Calculated properties

Compound, Space group, Functional, Remark, Highest phonon wavenumber at q = 0 (without LO–TO splitting) [1/cm]
hexagonal TaW2ReP4, "P-6m2, no. 187", PBEsol, without LO-TO splitting, 440
rhombohedral BaZrP2, "R-3m, no. 166", PET-OMAD-S (machine-learned potential), without LO-TO splitting, 301